- NW (space group Pm-3m), Y_W center, chemical-potential range limited by precipitation of the pure elements or by vacancies forming spontaneously, without other compounds as competing phases: r²SCAN (remark: not checked against measurements) heat of solution of bulk yttrium at the W-rich limit 1.09 eV, heat of solution of bulk yttrium at the N-rich limit 0.14 eV
- CMo (space group P-6m2), Pt_C center: r²SCAN (remark: not checked against measurements) solution energy of Pt relative to bulk Pt and diamond 6.96 eV